Task: estimate the DFT (r2SCAN) result for FeGa2Ge (space group Cmc21).
Answer: density 7.55 g/cm³, energy above competing phases 142 meV/atom, cohesive energy 3.49 eV/atom and states at Fermi level 0.45 per eV per atom

Q: What does DFT (r2SCAN) give for WCu (space group P-1)?
A: The density is 14.79 g/cm³, the energy above competing phases is 65 meV/atom, the cohesive energy is 5.87 eV/atom and the states at Fermi level is 0.35 per eV per atom.

Q: What does r²SCAN+rVV10 give for Cs8O(N3)3(SeO4)F (space group P1)?
A: The density is 4.04 g/cm³, the energy above competing phases is 36 meV/atom and the cohesive energy is 3.77 eV/atom.

Q: What does DFT (r2SCAN) give for Ba4CuO4 (space group P4/nmm)?
A: The density is 6.14 g/cm³, the energy above competing phases is 30 meV/atom, the cohesive energy is 5.02 eV/atom and the states at Fermi level is 0.05 per eV per atom.

Q: What does DFT (r2SCAN) give for CaTh2Sc (space group P21/m)?
A: The density is 6.80 g/cm³, the energy above competing phases is 75 meV/atom, the cohesive energy is 4.42 eV/atom and the states at Fermi level is 1.12 per eV per atom.

Task: estimate the DFT (r2SCAN) result for ZnTi2GeS6 (space group Cm).
Answer: density 3.44 g/cm³, energy above competing phases 98 meV/atom and cohesive energy 4.30 eV/atom

Q: What does r²SCAN+rVV10 give for Ti2SnSe6 (space group P-31m)?
A: The density is 5.35 g/cm³, the energy above competing phases is 66 meV/atom, the cohesive energy is 4.23 eV/atom and the states at Fermi level is 0.19 per eV per atom.

Q: What does r²SCAN+rVV10 give for CuNiCoSnS4 (space group P4/nmm)?
A: The density is 4.79 g/cm³, the energy above competing phases is 215 meV/atom, the cohesive energy is 4.02 eV/atom and the states at Fermi level is 0.22 per eV per atom.